bixbyite In2O3 (Ia-3), Na on In's site, charge -1, spin 1/2, on the In site with 6 O at a mean 2.18 Å, about C1 symmetry, nucleus: O with 4 In at 2.17 to 2.24 Å, 2.68 Å from the atom with the most spin; r²SCAN on HSE06 geometries (remark: this charge is never the stable one); electric quadrupole interaction constant eQV_zz/h of O-17 -1.97 MHz; spin-up minus spin-down electron count in the atom's Voronoi cell 0.078 electrons
m-HfO₂, F substitutional on O paired with a F substitutional on O, charge -1, spin 1/2, on the O site with 3 Hf at a mean 2.08 Å and the O site with 3 Hf at a mean 2.08 Å, about C1 symmetry, nucleus: O with 3 Hf at 2.02 to 2.09 Å, 3.64 Å from the atom with the most spin; r²SCAN on HSE06 geometries; electric quadrupole interaction constant eQV_zz/h of O-17 0.78 MHz; spin-up minus spin-down electron count in the atom's Voronoi cell 0.061 electrons
alpha-Al₂O₃ (R3̄c), H at an interstitial site paired with a C substitutional on Al, charge +1, spin 1/2, about C1 symmetry, nucleus: O with 1 C at 1.40 Å and 1 Al at 1.99 Å, 1.4 Å from the atom with the most spin; r²SCAN on HSE06 geometries (remark: this charge is never the stable one); electric quadrupole interaction constant eQV_zz/h of O-17 -8.60 MHz; spin-up minus spin-down electron count in the atom's Voronoi cell 0.057 electrons
InGaZnO4 (P2/m), Ag on Ga's site, Ga and Zn ordered in rows, charge -1, spin 1/2, about Cs symmetry, nucleus: O with 1 Ga at 1.82 Å, 2 Zn at 1.92 to 2.13 Å and 1 Ag at 2.22 Å, 2.22 Å from the atom with the most spin, mean of 2 alike; PBEsol on HSE06 geometries (remark: the sign means little, as η is near 1); electric quadrupole interaction constant eQV_zz/h of O-17 2.82 MHz
α-quartz SiO₂, Ga substitutional on Si, charge +1, spin 1, about C1 symmetry, nucleus: O with 2 Si at 1.60 to 1.64 Å, 2.48 Å from the atom with the most spin; r²SCAN on HSE06 geometries (remark: HSE06, which gave the structure, may spread the hole too far); electric quadrupole interaction constant eQV_zz/h of O-17 -4.03 MHz; spin-up minus spin-down electron count in the atom's Voronoi cell 0.127 electrons
anatase (TiO₂), Cu substitutional on Ti, charge +2, spin 5/2, about Cs symmetry, nucleus: O with 3 Ti at 1.91 to 2.03 Å, 3.88 Å from the atom with the most spin, mean of 2 alike; r²SCAN on HSE06 geometries (remark: a lower, rearranged state exists); electric quadrupole interaction constant eQV_zz/h of O-17 1.26 MHz; spin-up minus spin-down electron count in the atom's Voronoi cell 0.064 electrons
ZnO, Zn-site vacancy, charge +1, spin 3/2, about C3v symmetry, nucleus: O with 3 Zn at 1.91 Å, 3.41 Å from the atom with the most spin; r²SCAN on HSE06 geometries; electric quadrupole interaction constant eQV_zz/h of O-17 -0.20 MHz; spin-up minus spin-down electron count in the atom's Voronoi cell 0.206 electrons
baddeleyite (ZrO₂), H at an interstitial site, charge 0, spin 1/2, about C1 symmetry, nucleus: O with 4 Zr at 2.15 to 2.29 Å, 2.15 Å from the atom with the most spin; HSE (remark: this charge is never the stable one; the sign means little, as η is near 1); electric quadrupole interaction constant eQV_zz/h of O-17 0.34 MHz; asymmetry parameter η 0.98